## LaFeGe [I4_1md]
HSE12s results
remark: not the ground state
net spin moment: 1.00 μB/atom

## MgGa2Se2Te2 [C2], +2% biaxial strain parallel to (100), zero out-of-plane strain
GGA-PBEsol results
calculated smallest valence-to-conduction band gap at the same k-point: 1.366 eV

## TiNb2C2 [Immm]
HSEsol+SOC results
V/N: 12.5 Å³/atom

## NaAgCdSiO4 [I-4]
r²SCAN results
m_h* (harmonic average over directions): 3.211 m_0

## VGaF6 [R-3], (0001) plane strained biaxially by +0.75%
GGA-PBEsol results
V/N: 12.3 Å³/atom

## Cd2Zn2Se3Te [C2]
LDA results
V/N: 25.3 Å³/atom

## MgCdHg2Se4 [Pm], lattice parameters set to MgCdHg2S4 values
HSE results
remark: without LO-TO splitting
highest phonon wavenumber at q = 0 (without LO–TO splitting): 337 cm-1

## Mg2PbS3 [P-3m1]
HSE results
calculated smallest valence-to-conduction band gap at the same k-point: 2.630 eV

## YBiCu2O4 [P-3m1], m/n superlattice, m = 1, n = 1
HSE results
energy at which optical absorption first reaches 10 per micrometre: 3.483 eV
power reflection coefficient at 589 nm: 14.00 %
real part of the complex refractive index at 589 nm: 2.196
imaginary refractive index (589 nm): 0.000
real part of the complex refractive index at 193 nm: 2.084
imaginary refractive index (193 nm): 1.249

## MoZnSb [I4mm]
PET-OMAD-S (machine-learned potential) results
bulk modulus K: 143 GPa

## ZrP [R3m]
LDA results
calculated band gap: 0.00 eV

## RbLiCd3O4 [Cm], -0.5% uniaxial strain along [010]
HSE results
calculated smallest valence-to-conduction band gap at the same k-point: 2.093 eV
strain energy per atom: 0.084 meV atom⁻¹
applied uniaxial stress (σ > 0 for tension): -0.385 GPa

## K2HgSnTe4 [I-42m]
LDA results
lowest ω_opt(Γ) (< 0 if imaginary): 22.73 cm-1

## CaPbTi2O6 [Pmm2]
PET-OMat-S (machine-learned potential) results
shear modulus (VRH average): 36.69 GPa
polycrystalline Young's modulus (Hill): 93.38 GPa
Poisson's ratio (Hill): 0.273
longitudinal wave speed c_L in a polycrystal: 4.680 km s⁻¹
v_t (polycrystal): 2.617 km s⁻¹
Debye temperature Θ_D from the average sound velocity: 363.3 K

## Co2RuAl3 [P4/mmm]
r²SCAN results
remark: without LO-TO splitting
highest phonon wavenumber at q = 0 (without LO–TO splitting): 422 cm-1

## Ag4Si [Cmmm]
LDA results
density of states N(E) averaged over approximately E_F ± 0.2 eV: 0.323 states/eV per atom